DFT results

According to Boltzmann equation in r²SCAN+U, with Ti's mass set to 183.8, TiW3O8 (space group Pm, No. 6) (temperature: 300, grain: 50, mass of: Ti, mass: 183.8) has a mean LTC at 300 K and 50 nm grain size from BTE calculations in r2SCAN with a Hubbard U correction after changing one element's atomic mass of 2.77 W/(m·K).